First-principles data

dipotassium disulfide [P-62m, No. 189]
functional: DFT (PBEsol)
volume: 30 Å³ per atom